{"compound": "Al2GaAg2", "space_group": "P-3m1", "system": "on the lattice of Pd2GaAl2", "method": "GGA-PBEsol", "ρλ along the c-axis [10⁻¹⁶ Ω m²]": 14.37}
{"compound": "Ca4GeAs", "space_group": "P4/mmm", "system": "on the lattice of Ca4SnAs", "method": "r²SCAN", "ρλ along the c-axis [10⁻¹⁶ Ω m²]": 26.89}
{"compound": "MgZrCd", "space_group": "P4/nmm", "method": "r²SCAN", "ρλ along the c-axis [10⁻¹⁶ Ω m²]": 29.67}
{"compound": "GaY3N", "space_group": "Pm-3m", "system": "+0.8% uniaxial strain along [001]", "method": "GGA-PBEsol", "ρλ along the c-axis [10⁻¹⁶ Ω m²]": 22.13, "ΔE vs. the undeformed cell [meV atom⁻¹]": 0.793, "σ (uniaxial, tension positive) [GPa]": 1.506}
{"compound": "Cu2SrBaSi2", "space_group": "P-3m1", "system": "on the lattice of BaCaCu2Si2", "method": "r²SCAN", "ρλ along the c-axis [10⁻¹⁶ Ω m²]": 53.05}
{"compound": "AgNi4Zr", "space_group": "F-43m", "system": "-1.2% biaxial strain in the (001) plane", "method": "GGA-PBEsol", "ρλ along the c-axis [10⁻¹⁶ Ω m²]": 12.79, "ΔE vs. the undeformed cell [meV atom⁻¹]": 3.727, "average in-plane normal stress (+ tensile, − compressive) [GPa]": -3.985}
{"compound": "TaVB4", "space_group": "P6/mmm", "system": "1 + 1 superlattice", "method": "r²SCAN", "ρλ along the c-axis [10⁻¹⁶ Ω m²]": 7.889}
{"compound": "Au2Sr2GeSi", "space_group": "P4mm", "method": "r²SCAN", "ρλ along the c-axis [10⁻¹⁶ Ω m²]": 76.49}